DFT results

Q: What does r2SCAN ΔSCF on r2SCAN+rVV10 geometries give for a C atom (in C6H20HfN3O3Sn; bonded to 3 H and N; C-N 1.45 Å; one of 4 alike) of the adsorbed product of the step Sn-O-H* + Hf(NMe2)4 → Sn-O-Hf(NMe2)3* + HNMe2 (earlier: SnCl4 binds at O-H and loses Cl as HCl, then H2O replaces the grafted group's Cl with OH, releasing HCl (three times)) on α-cristobalite SiO2(101) with 4.9 single silanols per nm² (coverage 0.61 per nm²) (remark: not checked against measurements; the product may have lower forms)?
A: The C 1s core-level shift (CLS) vs. C bonded to 3 H and N in gas-phase TDMAH, averaged over 8 such atoms is 0.16 eV, the initial-state effect on the C 1s CLBE shift, referenced to C bonded to 3 H and N in Hf(NMe2)4 vapor, mean over 8 such atoms is 0.70 eV and the screening (final-state) component of the C 1s XPS shift relative to the 8-atom average for C bonded to 3 H and N in free Hf[N(CH3)2]4 molecules is -0.54 eV.

Task: estimate the r2SCAN ΔSCF on HSE06 geometries result for an added C atom (bonded to 3 C at 1.55 to 1.57 Å; 2.3 Å into the 4H-SiC from the interface) at C on Si's site (charge -1; spin moment 1 μB; 2.3 Å into the 4H-SiC from the interface) in a stack of SiO2 on 4H-SiC(1-100) (remark: atoms' shifts narrowly missed their lab check; one small model of the interface; the mean of any spin-split line; includes a move of the unpaired electrons, which photoemission may not show).
Answer: shift in the carbon 1s core-electron binding energy from its mean inside the pristine 4H-SiC 1.47 eV

Q: What does PBEsol ΔSCF on r2SCAN+rVV10 geometries give for a C atom (bonded to 3 H and C) of intact adsorbed EtCOOH on pristine (101) facet of anatase TiO2 (adsorbed at a surface density of 0.86 × 10¹⁴ per cm²) (remark: not checked against measurements)?
A: The C 1s CLS vs. C bonded to 3 H and C in gas-phase propionic acid is -0.50 eV.

Task: estimate the r2SCAN ΔSCF on r2SCAN+rVV10 geometries result for a C atom (bonded to 3 H and N; one of 9 alike) of intact adsorbed Ta(NMe2)5 on Mo(110) (clean surface) (adsorbed at a surface density of 0.89 × 10¹⁴ per cm²) (remark: not checked against measurements; partly dissociated, with a bond stretched by over 18%; at best metastable, as a reacted form is lower).
Answer: C 1s BE shift (adsorbate-free surface WF added, ref. C bonded to 3 H and N in PDMAT gas) -0.54 eV